Computed values

According to r²SCAN, GaCuFe (11-20) (P63/mmc) has a surface energy of 1.5 J m⁻².
According to r²SCAN, Sc12SrS19 (10-11) (P63/mmc) (remark: perhaps lowered by a distortion) has a surface energy of 0.7 J m⁻².